DFT results

## tetragonal As2CuIn3Se2 (P-4m2), Al in an interstitial position (Al_i)
r2SCAN+rVV10, against HSE06's band edges results
defect's deepest level, from the nearer band edge: 0.07 eV